DFT results

[ωB97M-V/SMD//B3LYP-D4 with 12 explicit outer waters and a learned potential's vibrations] aqueous conversion of [Ru(OH)3(H2O)3]⁺ (octahedral, triplet) to [Ru(OH)3(H2O)2]⁺ (trigonal bipyramidal, singlet), reaction balanced with liquid water (remark: not checked against measurements; unsure by about 10 kJ/mol): standard ΔG at 25 °C = 12.0 kJ/mol
[rev-vdW-DF2//r²SCAN+rVV10] OH-terminated amorphous Al2O3 (7.2 OH nm⁻²), reaction [C6H4N3]* + MoCl5 → Cl* + [C6H4N3]MoCl4 at a full inhibitor layer of benzotriazole (bound by benzotriazole + OH* → C6H4N3* + H2O; 3.6 per nm²), 1.11 nm² surface unit cell (remark: not checked against measurements; one patch of a glass that a learned potential made; the slab has a lower form): net reaction energy with reactants and products at infinite separation = 0.62 eV
[scalar-relativistic r²SCAN] an isolated pair of neutral O and Sn atoms, lowest electronic state found, spin-unrestricted: ⟨S²⟩ value at R = 0.2 Å = 2.01, ⟨S²⟩ value at R = 0.25 Å = 2.01, ⟨S²⟩ value at R = 0.3 Å = 2.01, ⟨S²⟩ value at R = 0.35 Å = 2.01, ⟨S²⟩ value at R = 0.4 Å = 2.01, ⟨S²⟩ value at R = 0.45 Å = 2.02
[r²SCAN] rhombohedral ZnInGaO4 [R3m, no. 160], W_{Ga} center, ordered structure, +3 charge state: W–O distance to the 3 nearest O neighbors = 1.83 angstrom, W–O stretching force constant for the 3 nearest O neighbors = 25.8 eV/Å², interatomic distance r between W and its 4th–5th closest O atoms = 1.92 angstrom, k_stretch(W–O) for the 4th–5th nearest O = 12.2 eV/Å²
[r²SCAN] polar orthorhombic Hf0.5Zr0.5O2 (space group 29) with cation-site Ca at 3.12% and compensating O vacancies on 1.56% of the O sublattice, (001)-oriented film, ε = +2% (biaxial), one Zr16Hf15CaO63 special quasirandom structure, monodomain, x1 along the long cell axis, x3 along P referenced to fluorite (remark: not checked against measurements): elastic constant C44 = 80 GPa, elastic constant C55 = 56 GPa, elastic constant C66 = 92 GPa
[r²SCAN ΔSCF on r²SCAN+rVV10 geometries] a-Si3N4 with 4.3 NH2/nm² and 4.3 NH/nm², surface N atom (bonded to H and 2 Si, and to Al of the adsorbate; 0.9 Å below the adsorbate-free surface's top heavy atom) beside intact adsorbed AlMe2Cl, adsorbate coverage of 0.86 per nm² (remark: its lab check passed, but had no case like this; one small patch, and a learned potential made the glass; the surface is metastable, as it has a lower form): N 1s core ionization energy (relative to the vacuum level of the surface with no adsorbate, calibrated using one experimental peak) = 402.22 eV, ΔBE(N 1s) vs. the substrate peak = 1.20 eV, N 1s BE shift from the substrate line (initial-state part only) = 1.00 eV, final-state component of the N 1s CLS (referenced to the substrate line) = 0.20 eV
[RPBE on r²SCAN+rVV10 geometries] single Rh atom on suspended graphene with a hexavacancy (one C6 ring missing) whose 6 rim atoms are each saturated with one F (remark: the same calculation in r2SCAN+rVV10 missed its lab check; a lower state that displaces an atom of the sheet isn't counted): E_sheet + E_free atom − E_sheet+atom at the most stable site = 1.32 eV, energy at the most stable site relative to an adatom on the pristine sheet = -0.42 eV
[harmonic transition-state theory on rev-vdW-DF2] Cl atom transfer from adsorbed SiCl3CH3 to the Si-terminated CoSi2(111) surface, leaving SiCl2CH3* (remark: this method missed its lab check on barriers): decadic logarithm of the forward rate coefficient in s⁻¹ at 200 °C = 1.5, decadic logarithm of the forward rate coefficient in s⁻¹ at 300 °C = 3.3, decadic logarithm of the forward rate coefficient in s⁻¹ at 400 °C = 4.6, log₁₀(k_−1/s⁻¹), reverse step, per site with θ = 1 for each reacting adsorbate, T = 300 °C = -1.8, log₁₀ of the surface reaction probability per collision from the gas phase at 300 °C = -9.6